DFT results

Si dangling bond (backed by three Si) with added O near the interface of SiO2 on Si0.75Ge0.25(001) strained to Si, at a depth of 0.8 Å in the Si0.75Ge0.25 from interface 2; hybrid DFT (HSE06) (remark: one site in one model; shallow levels aren't counted; a lower structure may be missing; the passivant also bonds to other atoms); defect charge q stable over the whole Si0.75Ge0.25 bandgap: -1 e